Simulation summary

At the PBE+D3(BJ) level, Al2NP (P3m1) (remark: doubtful: it includes the strain energy of another functional's geometry) shows an E<sub>f</sub> of -0.68 eV atom⁻¹.
According to PBEsol, the (100) surface of FeNiB2 (Pmn21) (6.1 Å film) (remark: doubtful) has a γ<sub>surf</sub> of 3.38 J m⁻².
According to LDA, the (001) surface of Mn (P4132) (5.9 Å film) (remark: doubtful) has an avg. NN distance r<sub>NN</sub> of 2.196 angstrom, a separation of the film's two opposite outermost atomic planes of 5.019 angstrom and a minimum interatomic distance of 2.096 angstrom.
At the PBE level, a neutral cadmium-on-tin antisite defect (site 2 of 2) in monoclinic cadmium tin oxide Cd<sub>2</sub>Sn<sub>3</sub>O<sub>8</sub> (C2/m) (26-atom cell) shows a calculated widest gap in the density of states around E<sub>F</sub> of 0.760 eV and a calculated E<sub>LUMO</sub> − E<sub>HOMO</sub> of 0.000 eV.